Q: What does DFT-HSE06 give for cesium hexafluoroaurate(V) (R-3m) ((0001) biaxial strain, ε∥ = +1%, ε⊥ = 0)?
A: The theoretical electronic band gap is 4.77 eV.

Task: estimate the DFT-PBEsol result for BaMgAl (I4/mmm).
Answer: electronic density of states near the Fermi level (within about 0.2 eV) 0.699 states/eV per atom